Calculated properties

Calculations on Ti6IrZn5 (space group Cmmm) with DFT (r2SCAN) yield an imaginary part of the dielectric constant due to interband transitions at 3 eV of 12 and an imaginary part of the dielectric constant due to interband transitions at 5 eV of 7.5.